According to r2SCAN ΔSCF on r2SCAN+rVV10 geometries, a Si atom (bonded to 2 H and 2 N, and to O of the surface) of intact adsorbed SiH2(NHtBu)2 on pristine (-111) facet of m-HfO2 (coverage = 0.76/nm2) (remark: not checked against measurements; at best metastable, as a reacted form is lower) has a core-level Si 2p3/2 binding-energy shift (relative to Si bonded to 2 H and 2 N in gaseous SiH2(NHtBu)2) of 0.54 eV, an initial-state part of the Si 2p3/2 shift (relative to Si bonded to 2 H and 2 N in gaseous SiH2(NHtBu)2) of 1.96 eV and a final-state (screening) part of the Si 2p3/2 shift (relative to Si bonded to 2 H and 2 N in gaseous SiH2(NHtBu)2) of -1.42 eV.
According to r2SCAN on HSE06 geometries, C on N's site next to Mg on Al's site in wurtzite AlN [P63mc] (charge 0, spin 1, about Cs symmetry, nucleus: Al with 3 N at 1.85 to 1.88 Å and 1 C at 2.01 Å, 2.01 Å from the atom with the most spin, mean of 2 alike) (remark: the ground state is unsure; the isotropic part lacks core polarization) has an isotropic ²⁷Al hyperfine coupling a of -6.82 MHz and an axial ²⁷Al hyperfine coupling b (A∥ = a + 2b) of 6.37 MHz.
At the HSE06 on r2SCAN+rVV10 geometries level, a perovskite BaTiO3/BaSnO3 (111) superlattice (alternating 3 and 1 cation planes, zero stress, space group C2) (remark: not checked against measurements) shows a calculated band gap of 3.92 eV.
According to rev-vdW-DF2, the band of the rock of SiH2 bonded to C and Si (mixed with the motion of the slab's own bonds; one mode per cell) at the reacting site after the step SiH3CH3(g) → SiH2CH3* + H* (at the two atoms of one dimer (bare Si and bare Si)) on clean Si0.25Ge0.75(001)-(2×1) surface (slab model with a cell area of 2.5 nm²) (remark: the product may have lower forms) has a harmonic wavenumber of 432 cm-1.
According to rev-vdW-DF2, Si2Cl6 adsorbed on Si-terminated PtSi(011) (axes b < a < c) precovered with 3.8 PF3 per nm² (periodic surface cell of 1.58 square nanometres) (remark: this method missed its lab check on clean surfaces; the layer has a lower arrangement that the search missed) has an adsorption energy (negative if bound) of -0.46 eV and a change in adsorption energy from the clean surface (positive if weaker) of 0.04 eV.
According to harmonic transition-state theory on RPBE//rev-vdW-DF2, the reaction AlHCl2* → AlHCl* + Cl* on Al-terminated NiAl(100) has a log10 of the forward rate constant in s⁻¹ (200 °C) of 11.3, a log10 of the forward rate constant in s⁻¹ (300 °C) of 11.6, a log10 of the forward rate constant in s⁻¹ (400 °C) of 11.8, a log10 of the backward rate constant in s⁻¹ (300 °C, per site at unit coverages) of 7.0 and a log10 of the reaction probability per collision from the gas (300 °C) of 0.0.
According to harmonic transition-state theory on rev-vdW-DF2, the reaction CH3CH2OH* → CH2CH2OH* + H* on Rh(111) precovered with 1.3 hfac per nm² (1.57 nm² cell, hfac: hexafluoroacetylacetonate) (remark: this method missed its lab check on clean surfaces' barriers) has a log10 of the forward rate constant in s⁻¹ (200 °C) of 6.5, a log10 of the forward rate constant in s⁻¹ (300 °C) of 7.5, a log10 of the forward rate constant in s⁻¹ (400 °C) of 8.2 and a log10 of the backward rate constant in s⁻¹ (300 °C, per site at unit coverages) of 7.9.
At the PW6B95-D3(BJ)//ωB97X-D3(BJ) level, the abstraction reaction ReF6 + SiCl3 → ReF5 + SiCl3F in the gas phase (remark: the same calculation in ωB97M-V missed its lab check on transition metals' reaction enthalpies; strong spin-orbit coupling is left out) shows a reaction enthalpy at 298 K of -260.4 kJ/mol.
According to r2SCAN+rVV10, the band of the O-H stretch of OH bonded to Si (one mode per cell) at the reacting site after the step Hf-O-H* + ZnEt2 → Hf-O-ZnEt* + C2H6 (earlier: HfCl4 binds at O-H and loses Cl as HCl, then H2O replaces the grafted group's Cl with OH, releasing HCl (three times)) on α-cristobalite SiO2(101) slab bearing 4.9 single silanols (≡Si-OH) per square nanometer of surface (slab model with a cell area of 1.6 nm²) (remark: the product may have lower forms) has a mean length of the stretching bonds of 0.962 Å and a Cartesian force constant between the bond's two atoms (along the bond) of 49.6 eV/Å².
According to PBEsol on HSE06 geometries, Rh replacing Si in 4H-carborundum (4H polytype, charge -1, spin 1, on the hexagonal site of Si, about Cs symmetry, nucleus: Si with 4 C at 1.85 to 1.89 Å, 3.08 Å from the atom with the most spin, mean of 2 alike) (remark: the ground state is unsure; the isotropic part lacks core polarization) has an isotropic ²⁹Si hyperfine coupling a of -9.60 MHz and an axial ²⁹Si hyperfine coupling b (A∥ = a + 2b) of -0.38 MHz.
At the DFT-PBEsol level, the band of the bend of OH bonded to two Al (mixed with the Si-O stretch of O bonded to two Al and Si; the 2nd highest in wavenumber of 3 such; one mode per cell) at the reacting site before the step O-SiMe3* + Al2Me6 → O-Al2Me5* + SiMe4 (earlier: SiMe3(NMe2) binds at O-H and loses NMe2 as HNMe2) on hydroxylated α-Al2O3(0001), with 15.3 bridging OH per nm² (1.4 nm² cell) (remark: such values missed their lab check in r2SCAN+rVV10) shows a harmonic wavenumber of 868 cm-1.
At the r2SCAN with half a core hole level, an O atom (neighbours Ga at 1.85 Å (which has 4 O), Zn at 1.92 Å (5 O), In at 2.04 Å (5 O); 3.28 Å from the defect) at an O vacancy (charge 0; the missing O was bonded to 1 In, 1 Ga and 2 Zn; nearest metals Ga at 1.6 Å, In at 1.6 Å, Zn at 2.7 Å, Zn at 2.9 Å and Ga at 3.1 Å) in amorphous In-Ga-Zn oxide (In:Ga:Zn = 1:1:2) (1 eV broadening, energy scale calibrated to ZnO's measured peak) (remark: such values missed their lab check; a learned potential made the glass) shows an onset of the O K-edge absorption (where the cross-section reaches 0.25 Mb) of 531.49 eV, a centroid of the O K-edge absorption (over 528 to 548 eV) of 539.08 eV, a peak energy of the O K-edge absorption (1st of 4 peaks) of 532.9 eV, a peak energy of the O K-edge absorption (2nd of 4 peaks) of 537.5 eV, a peak energy of the O K-edge absorption (3rd of 4 peaks) of 541.2 eV and a peak energy of the O K-edge absorption (4th of 4 peaks) of 545.5 eV.
According to DFT-HSE06, Al replacing Ge in α-quartz germanium(IV) oxide [P3121] (charge +1, spin 1, about C2 symmetry, nucleus: Ge with 4 O at 1.71 to 1.86 Å, 1.86 Å from the atom with the most spin, mean of 2 alike) has a quadrupole coupling eQVzz/h of ⁷³Ge of -59.2 MHz, a field-gradient asymmetry η of 0.19, a net spin on the atom (in its Voronoi cell) of -0.011 electrons, a net s spin on the atom (in its PAW sphere) of -0.004 electrons and a net p spin on the atom (in its PAW sphere) of -0.012 electrons.
At the r2SCAN+rVV10 on rescaled r2SCAN geometries level, F trapped at a vacancy of C in NbC [Fm-3m] (F next to 6 Nb and 12 C, including the vacancy's formation, F taken from HF with release of H2, removed C referred to the pure element) (remark: not checked against measurements; the defect's cell may have distorted, which slightly raises its energy) shows a solution energy (without zero-point energy) of 0.15 eV and a solution energy (with zero-point energy from r2SCAN) of 0.07 eV.
According to DFT-HSE06, tetragonal P42/nmc Hf0.75Zr0.25O2 with Al substituting 6.25% of the cation sites and charge-compensating vacancies on 1.56% of the O sites (unstressed, disorder represented by a single Hf23Zr7Al2O63 quasirandom cell) (remark: not checked against measurements; the tetragonal cell is distorted, and is tetragonal only on average; the cell is held, and may deform if free) has a mean optical permittivity of 4.40.
According to RPBE on rescaled r2SCAN geometries, a pair of substitutional aluminum (replacing molybdenum) and interstitial boron atoms in molybdenum [Im-3m] (108-site supercell, pair separation 4.77 Å, 1 common host neighbor, B coordinated by 6 Mo) (remark: not checked against measurements; too high if a lone guest has a lower form; the interaction reaches far, so further shells and periodic images may matter) has a binding energy (positive if they attract) of 0.324 eV.
At the r2SCAN+rVV10 level, the reaction Sc(C2H5)2* + F* → Sc vacancy + ScF(C2H5)2(g) at a top Sc atom (originally bonded to 5 F) on ScF3(100) surface at its five-coordinated site (in-plane supercell area: 1.62 nm2) (remark: not checked against measurements; includes a rearrangement of the surface; the vacancy's form may be peculiar to r2SCAN+rVV10) shows a desorption energy of the etch product of 5.29 eV.
According to RPBE//r2SCAN+rVV10, the etch step (*Br)(*OH)GaBr2 → the surface without it + GaBr3(g) (GaBr3 leaving; once the site has reacted with 3 HBr) on amorphous InGaZnO4 (bare surface) (at the gallium atom that originally has one 1.93 Å Ga-O bond and 2.28, 2.28 and 2.39 Å Ga-Br bonds, losing the 1.93 Å bond, 1.16 nm² per cell) (remark: not checked against measurements; one patch of a glass that a learned potential made) has a reaction energy (to the separated products) of 0.69 eV and a desorption energy of the gaseous product of 0.73 eV.
At the r2SCAN+rVV10 on rescaled r2SCAN geometries level, the V_Ru–F complex in RuTi [Pm-3m] (F uptake from HF with H2 evolution, at a site bordered by 1 Ru and 4 Ti, counting the cost of creating the vacancy by moving one Ru to its elemental phase) (remark: not checked against measurements) shows a solution energy (without zero-point energy) of 2.76 eV and a solution energy (with zero-point energy from r2SCAN) of 2.70 eV.
According to PBEsol on HSE06 geometries, Sn on Ga's site with added H (charge +2; 2.0 Å into the amorphous InGaZnO4 from the interface; nearest its centre are O at 1.5 Å, O at 1.7 Å and H at 1.8 Å) in a stack of amorphous Al2O3 on amorphous InGaZnO4 (remark: atoms' shifts narrowly missed their lab check; one small model of the interface; includes a wider rearrangement of the stack) has an initial-state Ga 2p binding-energy shift caused by the defect (one atom 3.1 Å from the defect's centre) of 0.40 eV, an initial-state O 1s binding-energy shift caused by the defect (one atom 3.1 Å from the defect's centre) of 0.79 eV, an initial-state Ga 2p binding-energy shift caused by the defect (one atom 3.2 Å from the defect's centre) of 0.77 eV, an initial-state O 1s binding-energy shift caused by the defect (one atom 3.3 Å from the defect's centre) of 0.66 eV, an initial-state Al 2p binding-energy shift caused by the defect (one atom 3.4 Å from the defect's centre) of 0.53 eV and an initial-state O 1s binding-energy shift caused by the defect (one atom 3.6 Å from the defect's centre, the lower in value of 2 sorts there) of 0.18 eV.
At the DFT-r2SCAN level, Tc replacing Zr in monoclinic zirconium(IV) oxide [P21/c] (total magnetic moment 3 μB for q = 0 and 2 μB for q = -1) (remark: from an extrapolated curve; such barriers missed their lab check, and real ones can be far lower) shows a classical capture barrier from the configuration-coordinate curves (electron capture at charge 0) of 0.01 eV.
According to rev-vdW-DF2, C2H5 adsorbed on PF3-precovered Ru(0001) with 2.9 PF3 per nm² (periodic surface cell of 1.02 square nanometres) has a net Bader charge on the adsorbate of -0.20 e, a work function change on adsorption of -0.35 eV and a highest harmonic wavenumber of the adsorbate of 3036 cm-1.
At the DFT-r2SCAN level, near-interfacial In_i defect in an a-HfO2/a-InGaZn4O7 stack (4.4 Å into the amorphous InGaZn4O7 from interface 1, bonded to 5 O at charge +3, Fermi level at the VBM of amorphous InGaZn4O7, against tetragonal In) (remark: one site in one model; includes a wider rearrangement of the stack; the defect moves or rebonds away from this site; not converged with the cell's size; not checked against measurements) shows a formation energy (charge +3) of -3.65 eV.
At the DFT-r2SCAN level, a free-standing 2.94 nm thick (110) film of MoSi2 [I4/mmm] (13 atomic layers, with 5.6 O atoms/nm² adsorbed in an ordered layer on the top face, 300 K, current along [1-10]) (remark: not checked against measurements) shows a ballistic conductance per width (Fermi level shifted by -0.2 eV) of 5.44 G₀/nm, a ballistic conductance per width (Fermi level shifted by -0.1 eV) of 5.01 G₀/nm, a ballistic conductance per width (Fermi level shifted by +0.1 eV) of 8.63 G₀/nm and a ballistic conductance per width (Fermi level shifted by +0.2 eV) of 8.39 G₀/nm.
At the PBEsol + non-self-consistent spin-orbit coupling on rescaled r2SCAN geometries level, a substrate-free layer, 4.94 nm thick, parallel to the (110) plane of wolfram [Im-3m] (22-monolayer film, J ∥ [1-1-1], 300 K) (remark: not checked against measurements) shows a ballistic conductance per width (Fermi level shifted by -0.2 eV) of 53.1 G₀/nm, a ballistic conductance per width (Fermi level shifted by -0.1 eV) of 54.4 G₀/nm, a ballistic conductance per width (Fermi level shifted by +0.1 eV) of 60.5 G₀/nm and a ballistic conductance per width (Fermi level shifted by +0.2 eV) of 66.1 G₀/nm.
According to LAK on r2SCAN geometries, an O atom (bonded to 1 In, 1 Ga and 2 Zn; 3.24 Å from the defect) at interstitial H (charge -1; as H on metal; nearest metals In at 1.8 Å, In at 1.9 Å, Zn at 3.0 Å, In at 3.2 Å and Ga at 3.2 Å) in amorphous indium gallium zinc oxide with an atomic ratio of In:Ga:Zn = 3:2:1 (remark: such values missed their lab check; a learned potential made the glass; usually not the lowest form at this charge; includes a lasting rearrangement of the glass) has a quadrupole coupling C_Q of ¹⁷O of 2.22 MHz.
At the HISS level, a C dangling bond (backed by three Si, a C adatom over a second-layer C) with added Cl near the interface of SiO2 on the polar faces of 4H-SiC (0.4 Å deep in amorphous SiO2 measured from interface 1, SiO2 on the (0001) Si face of 4H-SiC) (remark: one site in one model; a metastable level in HSE06; a lower structure may be missing; a nearby site is lower; a lower state of another sort isn't counted; the same calculation in HSE06 missed its lab check) shows a transition level above valence band of 4H-SiC (+1/0) of 0.34 eV.
At the RPBE//r2SCAN+rVV10 level, the etch reaction MgF2(s) + 2 iPrOH(g) → Mg(OiPr)2(g) + 2 HF(g) of bulk MgF2 [P42/mnm] (remark: only r2SCAN+rVV10 has a lab check's verdict) shows an overall reaction energy per atom removed of 4.48 eV.
According to rev-vdW-DF2, cyclo[CCH2CH2CHCHCH2CH2CH] adsorbed on Ir(111) precovered with 3.7 N per nm² (periodic surface cell of 1.61 square nanometres) has a shortest bond from adsorbate C to surface Ir of 2.06 Å and a longest C-C bond length within the adsorbate of 1.55 Å.
At the RPBE on rescaled r2SCAN geometries level, a substrate-free layer, 1.14 nm thick, parallel to the (001) plane of tantalum monophosphide [I41md] (8 atomic planes, different top and bottom terminations (top: Ta), ordered array of 9 F adatoms per nm² on the upper surface, at 300 K, current flow in the poorer-conducting in-plane ⟨100⟩ direction) (remark: not checked against measurements; for the clean film: functionals differ widely on its moments) shows a ratio to the clean film's ballistic conductance (along the same crystal direction) of 0.550.
According to RPBE, a Ge dangling bond backed by two Si and one Ge near the interface of SiO2 on relaxed Si0.5Ge0.5(001) (0.5 Å into the Si0.5Ge0.5 from interface 2, total charge 0, reaction: Ge• + H2 → Ge-H + H) (remark: one path at one site in one model; the same calculation in HSE06 missed its lab check) has a reaction energy from separated reactants to separated products of 1.50 eV.
According to DFT-HSE06, Ca replacing Ga paired with an O vacancy in monoclinic gallium sesquioxide (charge 0, spin 1/2, on the O site with 3 Ga at a mean 1.91 Å and the Ga site with 6 O at a mean 2.00 Å, about C1 symmetry, nucleus: Ga with 3 O at 1.83 to 1.86 Å, with the most spin) (remark: this charge is never the stable one) has a quadrupole coupling eQVzz/h of ⁶⁹Ga of 22.8 MHz, a field-gradient asymmetry η of 0.26, a net spin on the atom (in its Voronoi cell) of 0.476 electrons, a net s spin on the atom (in its PAW sphere) of 0.118 electrons, a net p spin on the atom (in its PAW sphere) of 0.126 electrons and a net d spin on the atom (in its PAW sphere) of 0.010 electrons.